DFT results

Crystal; System; Method; Remark; Lower limit of log10 r_uptake(Ru(0001)) − log10 r_uptake(SiOCH) at 150 °C; Lower limit of log10 r_uptake(Ru(0001)) − log10 r_uptake(SiOCH) at 250 °C; Lower limit of log10 r_uptake(Ru(0001)) − log10 r_uptake(SiOCH) at 350 °C; Maximum log10 ratio of uptake rates, Ru(0001) over SiOCH, at 150 °C (upper bound); Maximum log10 ratio of uptake rates, Ru(0001) over SiOCH, at 250 °C (upper bound); Maximum log10 ratio of uptake rates, Ru(0001) over SiOCH, at 350 °C (upper bound)
pristine Ru(0001) against a methylated amorphous SiO₂ model of SiOCH bearing 2.8 Si-CH₃ and 1.4 OH groups per nm²; "initial uptake of (benzene)(1,3-cyclohexadiene)ruthenium after the inhibitor aniline (100 Pa; a full layer wherever it stays), 10 Pa precursor partial pressure"; transition-state theory on r²SCAN+rVV10 (no better than guessing on published processes); "this method missed its lab check on sticking probabilities; first steps on ideal surfaces, not a film's selectivity; one patch of a glass that a learned potential made; the limits are for a further step that takes 1 s or no time; the slab may have a lower form; this approach missed its lab check on selectivity; uptake on Ru(0001) is rough; uptake on SiOCH is rough"; 6.0; 5.1; 4.5; 8.5; 9.6; 10.4